Simulation summary

HSE06 + SOC run on In0.625Al0.1875Ga0.1875As/In0.8125Al0.1875P on InP(001) finished: electron barrier from the first layer into the second = 0.413 eV, hole barrier from the first layer into the second = 0.406 eV, computed first layer's gap = 0.856 eV, computed second layer's gap = 1.68 eV
HSE06 + SOC run on ZnSe/AlP heterostructure, coherently strained to (110)-oriented GaAs0.34P0.66 (remark: this method failed a lab check: barrier for electrons) finished: electron barrier from the first layer into the second = -0.279 eV
HSE06 + SOC run on In0.8125Al0.125Ga0.0625As/In0.25Al0.75As0.6875Sb0.3125 heterostructure, coherently strained to (001)-oriented In0.875Al0.125As finished: electron barrier from the first layer into the second = 0.877 eV, hole barrier from the first layer into the second = -0.0651 eV, computed first layer's gap = 0.559 eV, computed second layer's gap = 1.37 eV
HSE06 + SOC run on GaAs/Ge heterostructure, coherently strained to (110)-oriented In0.25Ga0.75As (remark: this method failed a lab check: barrier for electrons) finished: electron barrier from the first layer into the second = -0.0319 eV [measured: the interface of GaAs with Ge: conduction band offset 0.15 eV (in size, p-Ge on n- or p-GaAs, current-voltage)]
HSE06 + SOC run on AlAs/In0.5Al0.125Ga0.375As heterostructure, coherently strained to (001)-oriented In0.375Al0.625As finished: electron barrier from the first layer into the second = -0.465 eV, hole barrier from the first layer into the second = -0.400 eV, computed first layer's gap = 1.74 eV, computed second layer's gap = 0.874 eV
HSE06 + SOC run on In0.0625Ga0.9375As0.5625Sb0.4375/In0.1875Al0.8125As0.6875Sb0.3125 heterostructure, coherently strained to (001)-oriented InP finished: electron barrier from the first layer into the second = 0.531 eV, hole barrier from the first layer into the second = 0.443 eV, computed first layer's gap = 0.648 eV, computed second layer's gap = 1.62 eV
a dielectric-dependent hybrid + SOC run on β-Ga2O3/β-Al1.5In0.5O3 heterostructure, coherently strained to (010)-oriented β-Al0.5In0.5GaO3 finished: electron barrier from the first layer into the second = 0.867 eV, computed first layer's gap = 4.80 eV, computed second layer's gap = 5.94 eV
HSE06 + SOC run on ZnTe/MgS heterostructure, coherently strained to (001)-oriented CdS finished: electron barrier from the first layer into the second = -0.231 eV, hole barrier from the first layer into the second = 2.51 eV, computed first layer's gap = 2.02 eV, computed second layer's gap = 4.30 eV